DFT results

Compound  Space group  Theory  Formation energy from the elements [eV per atom]
Np2H2I3Cl  P3m1  r²SCAN+rVV10  -1.39
RbIn₃Br₆ (rubidium indium bromide)  P2₁/c, No. 14  r²SCAN+rVV10  -1.09
C36 Zn₂Ta  P6₃/mmc, No. 194  DFT-r2SCAN  -0.16
Sc-Zr-In compound Sc₄ZrIn₅  P4/mmm, No. 123  DFT-r2SCAN  -0.53
Mg-Pd-Au compound Mg₂Pd₂Au₇  Immm, No. 71  DFT-r2SCAN  -0.31
La2Ga2Sn  P4/mbm  DFT-r2SCAN  -0.76
Cu-Au-Al compound CuAu₁₂Al₆  R3̄, No. 148  DFT-r2SCAN  -0.23
CaZr(PO4)2  Pnma  DFT-r2SCAN  -3.07